Simulation summary

Crystal  Space group  System  Theory  Remark  Result
W2RuAg  Cmmm  -  HSE06  -  average DOS within approximately ±0.2 eV of the Fermi level 0.432 states/eV per atom
Al2ZrTi  P4mm  -  GGA-PBEsol  -  average DOS within approximately ±0.2 eV of the Fermi level 0.846 states/eV per atom; average v$_F$ 3.063 10⁵ m/s; shear modulus (VRH average) 36.97 GPa; Young's modulus (Voigt–Reuss–Hill average) 99.31 GPa; c$_{11}$ 168.8 GPa; c$_{12}$ 58.10 GPa
Ru1 W1  No. 51  in the unit cell of WPt  r²SCAN  -  average DOS within approximately ±0.2 eV of the Fermi level 1.218 states/eV per atom; average v$_F$ 3.472 10⁵ m/s
Ba2 Co3 S5  No. 65  -  optB88-vdW  not the ground state  average DOS within approximately ±0.2 eV of the Fermi level 0.856 states/eV per atom; spin polarization near the Fermi level -76.95 %; largest atomic spin magnetic moment 2.041 μ_B
C1 Ge3 Sn2  No. 156  +2.4% (10$\bar{1}$0) biaxial strain, out-of-plane dimension fixed  HISS  -  average DOS within approximately ±0.2 eV of the Fermi level 0.065 states/eV per atom; E(ε) − E(0) 15.61 meV per atom; avg. in-plane stress (+ = tension) 4.521 GPa
MgIr2ZnGa2  P-3m1  -  LDA  -  average DOS within approximately ±0.2 eV of the Fermi level 0.353 states/eV per atom
Ag2 Al5  No. 12  -  r²SCAN  -  average DOS within approximately ±0.2 eV of the Fermi level 0.307 states/eV per atom
Ge1 Ta1  No. 62  -  LDA  -  average DOS within approximately ±0.2 eV of the Fermi level 0.729 states/eV per atom
Al3 Ni5  No. 65  -  WC  -  average DOS within approximately ±0.2 eV of the Fermi level 0.488 states/eV per atom
Ag1 Zn1  No. 166  in the unit cell of AuAg  HISS  -  average DOS within approximately ±0.2 eV of the Fermi level 0.242 states/eV per atom; average v$_F$ 14.11 10⁵ m/s
Cd1 P2  No. 194  -  BEEF-vdW  -  average DOS within approximately ±0.2 eV of the Fermi level 0.161 states/eV per atom
Fe1 Ga5 La1  No. 123  -  HSE06  not the ground state; doubtful  average DOS within approximately ±0.2 eV of the Fermi level 0.333 states/eV per atom; shear modulus (VRH average) 57.27 GPa; Young's modulus (Voigt–Reuss–Hill average) 140.9 GPa; c$_{11}$ 169.2 GPa; c$_{12}$ 36.06 GPa; c$_{13}$ 53.51 GPa